Calculated properties

At the r2SCAN meta-GGA level, cubic Ra2CaSeO6(110) in Fm-3m, no. 225 (8.8 Å thick film) shows an electron affinity χ of 3.05 eV.
According to HISS+SOC, trigonal K6O2Se(11-20) in P-31m, no. 162 (3.4 Å thick film) has an electron affinity χ of 1.17 eV.
According to r²SCAN+D3(BJ)-ATM+SOC, monoclinic InGa2P3(100) in C2, no. 5 (11.8 Å thick film) has an electron affinity χ of 3.89 eV.
At the optPBE-vdW level, monoclinic BaAgSbSe3(010) in P21/m, no. 11 (12.7 Å thick film) shows an electron affinity χ of 3.56 eV.
At the HISS level, the (100) surface of Cd4HgS4Se in Imm2 (8.3 Å film) shows an electron affinity χ of 4.12 eV.
According to rVV10, a sheet of PtSe2 in R-3m (1 layer) has an electron affinity χ of 4.56 eV.
According to HISS+SOC, tetragonal Zr2TiO6(100) in P42/mnm, no. 136 (9.5 Å thick film) has an electron affinity χ of 3.80 eV.
At the MS0 level, a sheet of Ga2TeSe in C2/m (3 layers) shows an electron affinity χ of 4.05 eV.
According to v2-sregTM, monoclinic AcLaS4(010) in Cm, no. 8 (12.9 Å thick film) has an electron affinity χ of 2.71 eV.
At the r2SCAN meta-GGA level, a neutral Cl vacancy (1-fold site) in a sheet of AgAuCl4 (36-atom cell) shows an electron affinity χ of 6.18 eV.
At the DFT-LDA level, tetragonal ordered Mg0.4Zn0.6S(100) in I-4m2, no. 119 (7.7 Å thick film) shows an electron affinity χ of 3.42 eV.
At the HSE06 hybrid DFT level, the (11-20) surface of Cd2Zn2Se3Te in R3m (4.2 Å film) shows an electron affinity χ of 3.32 eV.
At the HSE06+D3 level, a free-standing 2D crystal of monoclinic ruthenium diselenide in C2/m, no. 12 (1L) shows an electron affinity χ of 4.16 eV.
According to DFT-LDA, perovskite SrIrO3(001) in Pnma, no. 62 (11.0 Å thick film) has an electron affinity χ of 5.15 eV.
According to sX-LDA, trigonal Be3ZnCd2Se3Te3(10-10) in P31m, no. 157 (18.3 Å thick film) has an electron affinity χ of 3.70 eV.
According to HSEsol, a neutral Ga-on-In antisite (Ga_In) in a sheet of ordered In0.25Ga0.75Se0.75S0.25 (32-atom host supercell) has an electron affinity χ of 3.82 eV.
At the HSE06 hybrid DFT level, tetragonal ordered PbS0.5Se0.5(110) in I41/amd, no. 141 (8.5 Å thick film) shows an electron affinity χ of 3.16 eV.
At the r²SCAN+D3(BJ) level, a free-standing 2D crystal of rhombohedral bismuth telluride in R3m, no. 160 (1L) shows an electron affinity χ of 4.37 eV. When Bi2Te3 (R-3m) is measured, the electron affinity is 5.2 eV.
According to HSE06 hybrid DFT, orthorhombic ordered Mg0.5Zn0.5O(100) in Pna21, no. 33 (11.3 Å thick film) has an electron affinity χ of 2.96 eV.
At the HISS level, a free-standing 2D crystal of monoclinic InGeS3 in C2/m, no. 12 (1L) shows an electron affinity χ of 4.32 eV.
At the r2SCAN meta-GGA level, the (010) surface of In3PSb2 in Cm (13.4 Å film) shows an electron affinity χ of 4.00 eV.
According to DFT (PBEsol), monoclinic Cs3BAs2(110) in C2/c, no. 15 (6.7 Å thick film) has an electron affinity χ of 1.31 eV.
According to HSE06 hybrid DFT, monoclinic InMnF3(100) in C2/m, no. 12 (21.6 Å thick film) (remark: not the ground state) has an electron affinity χ of 2.61 eV.
According to HSE06 hybrid DFT, orthorhombic FrPbBi(010) in Imm2, no. 44 (14.3 Å thick film) has an electron affinity χ of 2.52 eV.
At the rVV10 level, a sheet of WMoSSe3 in P2/m (1 layer) (remark: doubtful) shows an electron affinity χ of 3.88 eV.
At the AM05 level, rhombohedral LuCuO2(11-20) in R-3m, no. 166 (5.1 Å thick film) shows an electron affinity χ of 1.96 eV.
According to HSE06+D3, a free-standing 2D crystal of monoclinic CoAsO4 in C2/m, no. 12 (2 ML) has an electron affinity χ of 5.20 eV.
At the PBEsol+D3 level, orthorhombic ordered Rb0.5Li0.5Br(100) in Immm, no. 71 (4.3 Å thick film) shows an electron affinity χ of 1.76 eV.
At the DFT (PBEsol) level, the (100) surface of AgBGeO4 in I-4 (4.9 Å film) shows an electron affinity χ of 3.55 eV.
According to WC, a free-standing 2D crystal of titanium trisulfide has an electron affinity χ of 5.12 eV.
At the DFT (PBEsol) level, hexagonal potassium chromite(11-20) in P63/mmc, no. 194 (6.1 Å thick film) (remark: not the ground state) shows an electron affinity χ of 1.30 eV.
At the r2SCAN meta-GGA level, trigonal CsScGeBr6(11-20) in P312, no. 149 (10.5 Å thick film) shows an electron affinity χ of 3.43 eV.